DFT results

| Formula | Space group | Functional | Result |
|---|---|---|---|
| TaMo7 | Pmmm | r²SCAN | average QTAIM atomic volume of Ta 14.9 Å³; average QTAIM atomic volume of Mo 16.0 Å³ |
| double perovskite Sr2DyNbO6 | - | r²SCAN | electron DOS effective mass 0.99 m0; effective density of states in the conduction band at 300 K 2.5e+19 per cm³; gap to the next-higher conduction band 0.06 eV; m_h* 6.2 m0; hole DOS mass m_dh 15 m0; effective density of states for holes at T = 300 K 1.4e+21 per cm³ |
| InNb3S6 | P6_3/mcm | r²SCAN | DOS at the Fermi level 0.36 per eV per atom |
| Ba3ZnIn | Cmcm | r2SCAN+rVV10 | magnitude of C_Q(In) 30.2 MHz; highest In NQR frequency 5.02 MHz |
| Sr3LaAs3 | P2_13 | r2SCAN+rVV10 shifted to the HSE06 gap | refractive index in the long-wavelength limit 3.04; high-frequency dielectric constant 9.27; n at 589 nm 3.94; E_onset (direct absorption, α = 1/μm) 1.67 eV; theoretical energy difference ΔE (absorption onset minus band gap) 0.02 eV; E_onset (direct absorption, α = 10/μm) 2.14 eV |
| CsGaZrBr6 | P-31c | r2SCAN+rVV10 | electron effective mass 13.00 m0 |
| NaTaSeS | P63mc | r²SCAN | magnitude of C_Q(Ta) 623 MHz; highest Ta NQR frequency 134 MHz; selenium electric field gradient (V_zz) -0.64 ×10²¹ V/m²; η_Q(Se) 0.00; sulfur electric field gradient (V_zz) -1.38 ×10²¹ V/m²; η_Q(S) 0.00 |
| Na2CaRuCl8 | P2/m | r2SCAN+rVV10 | electron DOS effective mass 9.6 m0; effective density of states in the conduction band at 300 K 7.5e+20 per cm³; gap to the next-higher conduction band in the same spin channel 0.00 eV; m_h* 43 m0; hole DOS mass m_dh 17 m0; effective density of states for holes at T = 300 K 1.7e+21 per cm³ |